## Cl segregated at the Σ5 (310)[001] symmetric tilt grain boundary in bcc W, solute on the W site 1.5 Å away from the interface plane, boundary area of 0.79 nm² per solute atom
DFT (r2SCAN) results
remark: this method missed its lab check
energy of the segregated solute minus that of the solute on a substitutional site in bulk W: -1.64 eV